3C-SiC, substitutional chlorine impurity at the carbon site (ClC), 1 × 10²⁰ cm⁻³ defects in the +2 charge state, 1 unpaired electron each, excluding scattering by free carriers by HSE06 (partly with r2SCAN force constants) + T-matrix and Boltzmann transport (remark: the same calculation in r2SCAN missed its lab check on dopants that give free carriers; the defect's scattering is probably a little low; leaves out scattering by the defect's spin or reorientation; may not be converged in the phonon mesh; from a small supercell, whose images affect the defect strongly) => lattice thermal conductivity κL at 300 K including only the force-constant perturbation of the defect 279 W m-1 K-1
ZnInGaO4 [R3m, no. 160], substitutional silver impurity at the indium site (AgIn), ordered supercell, charge state 0, 2 unpaired spins, 1E+20 defects/cc, isotropic average by PBEsol (partly with r2SCAN force constants) + T-matrix and Boltzmann transport (remark: the same calculation in r2SCAN missed its lab check; leaves out scattering by the defect's spin or reorientation; the change in the bonds probably reaches beyond the atoms calculated; the real, disordered material conducts heat much less well) => LTC at 300 K with the defect modelled solely by its mass difference ΔM 22.7 W m-1 K-1, lattice thermal conductivity κL at 300 K including only the force-constant perturbation of the defect 21.7 W m-1 K-1